Calculated properties

crystal & symmetry & case & functional & remark & result \\
\hline
the aqueous cleavage of the Si-H bond of Si(SiH3)3-H (a cluster model of silicon) by water (helped by NH3) & - & 3 further explicit waters, etchant at 1 mol/L, associative path & PBE0-D3(BJ)/SMD//B3LYP-D4 & this method missed its lab check & free energy of the pre-reaction complex with respect to the isolated reactants at 25 °C 27.4 kJ/mol; G(TS1) − G(separated reactants) for Si–O bond formation with H transfer at 25 °C 77.8 kJ/mol; ΔG of the adduct intermediate with respect to the separate reactants at 25 °C 67.1 kJ/mol; TS2 free energy referenced to the infinitely separated reactants (Si–H bond rupture and 2-fold H transfer, 25 °C) 95.5 kJ/mol; ΔG$_{PC}$ relative to isolated reactants (T = 25 °C) -17.5 kJ/mol \\
single interstitial Rh atom in a-W$_{36}$Si$_{14}$N$_{50}$ & - & relaxed from the largest voids, site-averaged & DFT-r2SCAN & a learned potential made the glass & net Bader charge on Rh at the saddle point of the lowest-barrier jump 0.01 e; Bader volume of Rh at the saddle point of the lowest-barrier hop 18.5 Å³; on-site magnetic moment of rhodium at the saddle point of the lowest-activation-energy hop 0.1 Bohr magnetons; nearest-neighbor distance of Rh at the saddle point of the lowest-barrier hop 2.07 Å \\
isolated system of two neutral oxygen atoms & - & b = 0 trajectory on the lowest electronic state found, as a function of relative translational energy & scalar-relativistic Hartree-Fock & not checked against measurements; the basis may hold a barely bound electron too tightly & turning-point distance for a collision energy of 30 eV 0.735 Å \\
fluorosilicate glass (SiOF) with 7% F (modelled as Si36F8O68) & - & reaction Si-O + HCl → Si-Cl + H-O of one molecule with one Si-O bond, at one 1.63 Å bond picked for a low transition state, with the attacked Si bonded to 4 O, and the leaving O to 2 Si at an angle of 132° to the bond & PBE0-D3(BJ) on r2SCAN+rVV10 geometries & not checked against measurements; the glass is a bond-switching model & energy of the pre-reaction complex relative to the gas-phase molecule and the bare glass -0.45 eV \\
TiO$_2$:Er,Ta (rutile, 1 Er_Ti + 1 Ta_Ti in 8 f.u.) & - & lowest-energy configuration found, relaxed to zero stress, space group Cm, parent rutile axes with a ≤ b & DFT (LDA) & the same calculation in r2SCAN+rVV10 missed its lab check; the cell is polar, so this may be a frozen ferroelectric's response; undoped rutile TiO2 comes out much too soft & soft-mode frequency along the a axis 45 1/cm; frequency of the b-polarised soft phonon 45 1/cm; soft-mode frequency ω$_s$ in the c direction 90 1/cm; soft-mode fraction of the ionic dielectric tensor component ε$_{ion}$,aa 0.16; fraction of the b-axis ionic permittivity due to the soft mode 0.16; soft-mode fraction of the ionic dielectric constant along c 0.38 \\
clean (110) surface of tungsten & - & dicarbonyl(methylcyclopentadienyl)(nitrosyl)molybdenum adsorbed on a full inhibitor layer of acetic acid (bound by AcOH → C2H3O2* + ½ H2; 7.4 per nm²), less one molecule per cell,, 1.48 nm² surface unit cell & transition-state theory on optB88-vdW//r2SCAN+rVV10 & not checked against measurements; with estimated vibrations & 150 °C rate constant for desorption as the intact molecule, as log10(k/s⁻¹) 11.8; 250 °C rate constant for desorption as the intact molecule, as log10(k/s⁻¹) 13.0 \\
water-induced Si–F scission in Si(OH)$_2$F-F under aqueous conditions & - & pure water, 3 explicit water molecules added, via the associative pathway & ωB97M-V/SMD//B3LYP-D4 & this method missed its lab check & free energy of the pre-reaction complex with respect to the isolated reactants at 25 °C 6.4 kJ/mol; ΔG‡(TS1) vs. separated reactants (Si–O formation, 25 °C) 23.5 kJ/mol; Gibbs free energy at 25 °C of adduct intermediate Int1 referenced to the infinitely separated reactants 15.0 kJ/mol; relative free energy of the second transition structure (H transfer) at 25 °C, with the sum of the isolated reactants set to zero 26.9 kJ/mol; free energy of intermediate 2 (an adduct) with respect to the isolated reactants at 25 °C 26.4 kJ/mol; free energy of TS3 with respect to the isolated reactants at 25 °C for Si–F bond cleavage with 2 hydrogen transfers 46.8 kJ/mol \\
InP (110) surface, bare before adsorption, with 4.1 × 10¹⁴ F atoms/cm² adsorbed & - & removal of one surface atom as InF3(g), surface unit cell of 1.47 nm² & rev-vdW-DF2//r2SCAN+rVV10 & not checked against measurements; a rebuilt layer, which a real surface needn't reach; an upper bound & removal energy at the easiest site found, with any ligands taken from the surface 4.07 eV \\
SiCl$_2$ on Si/Rh(111) at an Si precoverage of 15.9 atoms/nm² & - & 1.01 nm² surface supercell & rev-vdW-DF2 & - & sum of net atomic Bader charges over the adsorbate -0.04 e; ΔWF on adsorption 0.13 eV; largest harmonic frequency of the adsorbed species 516 1/cm \\
bond scission of adsorbed CCHCHCHCHC that gives CHCHCHC* and CHC* on Si-terminated C54-type TiSi$_2$(111) & - & - & r2SCAN+rVV10//rev-vdW-DF2 & the same calculation in rev-vdW-DF2 missed its lab check; the barrier may be far too high, as the path may not begin at the reactant's lowest pose & reaction barrier measured from the adsorbed reactant 1.11 eV \\
CuAu-type InGaAs$_2$ & - & niobium substitutional on gallium, μ$_{tot}$(q = +1) = 1 μB, μ$_{tot}$(q = 0) = 2 μB & HISS + one-dimensional multiphonon theory with HSE06 coupling & other routes probably dominate; depends on where the coupling is taken; such values missed their lab check badly, and real capture can be far faster & direct non-radiative multiphonon capture cross-section for holes at 300 K, defect initially in charge state 0 4e-19 cm² \\
wurtzite Al0.75Sc0.25N with La on 16.7% of the cation sites & - & (0001) film at 0% biaxial strain, one quasi-random Al28Sc12La8N48 cell, single domain & DFT-r2SCAN & the same calculation in r2SCAN+rVV10 missed its lab check & out-of-plane d$_{33}$,f of a substrate-clamped film 9.01 pm/V \\
Cu$_3$Sn & P6$_3$/mmc & monocrystalline, zero surface specularity, mean over crystallographic orientations & r2SCAN+SOC + a Boltzmann size-effect model & not checked against measurements; its bulk resistivity comes from a calculation that missed its lab check & ρ(295 K) of a square wire, w = h = 5 nm 26.9 μΩ cm; ρ(295 K) of a square wire, w = h = 10 nm 17.0 μΩ cm; ρ(295 K) of a square wire, w = h = 20 nm 12.0 μΩ cm; ρ(295 K) of a square wire, w = h = 50 nm 9.09 μΩ cm \\
amorphous In-Ga-Zn oxide (In:Ga:Zn = 1:1:2) & - & Zn atom (bonded to 4 O; 3.40 Å from the defect) at an O vacancy holding one H (charge +1; as H on metal; the missing O was bonded to 2 Ga and 1 Zn; nearest metals Ga at 1.8 Å, Ga at 2.1 Å, Ga at 3.2 Å, Zn at 3.4 Å and Zn at 3.4 Å) & DFT-r2SCAN & such values missed their lab check; a learned potential made the glass; includes a lasting rearrangement of the glass & ⁶⁷Zn C_Q -18.8 MHz; quadrupolar asymmetry 0.55 \\
W(CO)$_4$⁺ + PF$_3$ + 2e⁻ channel in electron ionization of gas-phase W(CO)$_4$(PF$_3$) & - & - & B2GP-PLYP-D3(BJ)//ωB97X-D3(BJ) & not checked against measurements & thermodynamic energy threshold E$_{thr}$ at 0 K 10.24 eV \\
native copper oxide modeled as Cu$_2$O(100) with 5.6 bridging OH nm⁻² & - & reaction [C6H6N]* + HfCl4 → Cl* + [C6H6N]HfCl3 at a full inhibitor layer of aniline (bound by aniline + OH* → C6H6N* + H2O; 4.2 per nm²), less one molecule per cell,, 1.43 nm² periodic slab, gas held at 10 Pa & transition-state theory on optB88-vdW//r2SCAN+rVV10 & not checked against measurements; a surface atom is drawn up, over an unknown barrier; from a constrained structure, not a true saddle; the products lie above the transition state; with estimated vibrations & common logarithm of the net per-site reaction rate in s⁻¹ at 150 °C, competition from other reactions ignored -2.3; common logarithm of the net per-site reaction rate in s⁻¹ at 250 °C, competition from other reactions ignored 0.5; common logarithm of the net per-site reaction rate in s⁻¹ at 350 °C, competition from other reactions ignored 0.9 \\
reaction Mo(OH)* → Mo* + OH* on Mo/Si-terminated tetragonal MoSi2(110) & - & - & harmonic transition-state theory on r2SCAN+rVV10//rev-vdW-DF2 & the same calculation in rev-vdW-DF2 missed its lab check on barriers & log10 of the rate constant of the forward reaction in s⁻¹ at 200 °C 2.7; log10 of the rate constant of the forward reaction in s⁻¹ at 300 °C 4.3; log10 of the rate constant of the forward reaction in s⁻¹ at 400 °C 5.4; log10(k$_{rev}$/s⁻¹) at 300 °C, per site at unit coverages 11.5 \\
indium gallium oxide (amorphous, 1 In per 1 Ga) & - & O atom (bonded to 2 In and 1 Ga at 1.93 to 2.21 Å), quenched, defect-free, sample ID 4 & HSE06 on r2SCAN geometries & such values missed their lab check; a learned potential made the glass & electric quadrupole coupling constant C_Q of the O-17 nucleus 6.39 MHz \\
gaseous CH3SiH2SiCl(CH3)CH3 & - & - & ωB97X-D3(BJ) & - & dipole moment 1.83 D \\
titanium-doped HfO$_2$ in the polar Pca2_1 phase, Ti on 6.25% of cation sites & - & (111) layer under equibiaxial strain of +2%, one Hf$_{30}$Ti$_2$O$_{64}$ special quasi-random cell, domain-wall-free switching with interchange of spacer and polar sublayers & HSE06 on r2SCAN+rVV10 geometries & - & theoretical E$_{gap}$ (at the transition state) 5.10 eV \\
a-InGaZnO$_4$ obtained at a quenching rate of 3 K ps⁻¹ & - & O atom (bonded to 1 In, 1 Ga and 1 Zn; to 2 In, 1 Ga and 1 Zn without the defect; 2.91 Å from the defect) at an O vacancy holding two H (charge 0; as two H on metals; the missing O was bonded to 1 In, 1 Ga and 1 Zn; nearest metals Zn at 2.1 Å, In at 2.1 Å, Zn at 2.7 Å, Ga at 3.0 Å and Ga at 3.1 Å) & LAK on r2SCAN geometries & such values missed their lab check; a learned potential made the glass & electric quadrupole coupling constant C_Q of the O-17 nucleus 5.22 MHz \\
Ni(cyclo[C(CHCH3)CHCHCHCH]) adsorbed on Ni/Si-terminated NiSi(111) & - & - & RPBE//rev-vdW-DF2 & the same calculation in rev-vdW-DF2 missed its lab check & formation energy with Ni(s), CH$_4$(g) and H$_2$(g) as reference states 6.96 eV \\
the aqueous cleavage of the Si-N bond of Si(NH2)3-NHSiH3 (a cluster model of silicon nitride) by HF with HCl & - & 3 further explicit waters, etchant at 1 mol/L, its parts already together, associative path & LC-ωPBE-D3(BJ)/SMD//B3LYP-D4 & this method missed its lab check; probably overstates the barrier, as another protonated group would leave first; ωB97M-V's Si-N barriers are far below those from measured etch rates & Gibbs free energy of activation ΔG‡ at 25 °C for the greatest climb from the reactants or any previously reached minimum 60.5 kJ/mol; log₁₀(k$_{TST}$/s⁻¹) per bond (25 °C, [preassociated etchant] = 1 M) 2.2 \\
4H-SiC & P63mc & S on C's site, 4H polytype, hexagonal (h) C site, charge +2, no free-carrier scattering, 1e20 defects/cm³, averaged over directions & PBEsol (partly with r2SCAN force constants) + T-matrix and Boltzmann transport & the same calculation in r2SCAN missed its lab check on dopants that give free carriers; the defect's scattering is probably a little low & reduction in lattice thermal conductivity at 300 K 36 %; 300 K thermal resistivity rise due to defects 1.3 m K/kW \\
the gas-phase reaction Nb(iBu)F4 → NbF4 + iBu & - & - & r2SCAN-D4//PBE0-D3(BJ) & not checked against measurements & bond dissociation energy at 298 K (as an enthalpy) 220.5 kJ/mol \\
aqueous [NbO(C$_2$O$_4$)(OH)$_2$(H$_2$O)]⁻ ion & - & octahedral, singlet, ligand bound by 2 carboxyl O; ligand, in any protonation state: oxalate & ωB97M-V/SMD//B3LYP-D4 with 12 explicit outer waters & - & net intrinsic atomic orbital charge of the outer-sphere water molecules -0.09 e \\
surface reaction H$_2$* + F* → HF* + H* on the Si-terminated Mo$_3$Si(110) surface & - & - & harmonic transition-state theory on r2SCAN+rVV10//rev-vdW-DF2 & the same calculation in rev-vdW-DF2 missed its lab check on barriers & lg(k$_f$/s⁻¹) at 200 °C, site-normalised, unit coverages -0.3; lg(k$_f$/s⁻¹) at 300 °C, site-normalised, unit coverages 1.9; lg(k$_f$/s⁻¹) at 400 °C, site-normalised, unit coverages 3.5; log10(k$_{rev}$/s⁻¹) at 300 °C, per site at unit coverages 12.0 \\
dissociative electron ionisation of an isolated SiF$_2$ molecule giving neutral SiF, F⁺ and 2 outgoing electrons & - & - & PBE0-D3(BJ)//ωB97X-D3(BJ) & not checked against measurements & thermodynamic energy threshold E$_{thr}$ at 0 K 23.82 eV \\
N on O's site in amorphous In-Ga-Zn oxide (In:Ga:Zn = 1:4:1) & - & at an O site originally bonded to Ga at 1.85 Å, Ga at 1.90 Å, Ga at 2.13 Å, Zn at 2.20 Å, Fermi level at the conduction band minimum, against ½N2 and ½O2 & HISS & a learned potential made the glass; not checked against measurements, and a related check on crystals missed; a single hole may be bound too weakly; one site in one model & energy of formation for charge state 0 4.74 eV \\
the gas-phase reaction Se(NEtMe)2 + NH3 → Se(NH2)(NEtMe) + HNEtMe & - & - & PBE0-D3(BJ) & not checked against measurements & enthalpy change of the reaction at 298 K 13.6 kJ/mol; entropy of reaction at 298 K and 1 bar 33 J/(mol K) \\
ZrC & Fm-3m & ruthenium diffusing by the vacancy mechanism, on the Zr sublattice, in a pair with one Zr vacancy & PBEsol on r2SCAN geometries & the same calculation in r2SCAN missed its lab check; a lower resting form isn't counted; a lower path may be missing & activation energy for diffusion with a frozen-in vacancy concentration 2.68 eV \\
reaction Ru(acac)2(CO)2* → Ru(CH3C(O)CC(CH3)O)(acac)(CO)2* + H* on Al-terminated RuAl(100) & - & acac: acetylacetonate & RPBE//rev-vdW-DF2 & this method puts whole depositions too far uphill; a bond is so stretched that an adsorbate may be little more than its pieces & reaction energy with each species adsorbed separately -1.20 eV \\